a-InGaZnO4, O atom (bonded to 2 In and 1 Ga; to 2 In, 1 Ga and 1 Zn without the defect; 1.95 Å from the defect) at an O vacancy (charge +2; the missing O was bonded to 1 In, 1 Ga and 1 Zn; nearest metals In at 2.1 Å, Zn at 2.2 Å, Ga at 2.4 Å, Zn at 2.9 Å and Zn at 3.0 Å) / HSE06 on r2SCAN geometries (remark: such values missed their lab check; a learned potential made the glass) / ¹⁷O C_Q 6.38 MHz